{"formula": "SrPb4Se4S", "sg": "Immm", "xc": "r²SCAN+rVV10+SOC", "energy of mixing from SrPb4Se5 and SrPb4S5 in the Immm structure [meV/atom]": 1.194}